Cr2Ru5Rh5 (Pmmm)
functional: rVV10
near-Fermi-level density of states (DOS, window half-width ≈ 0.4 eV): 1.171 states/eV per atom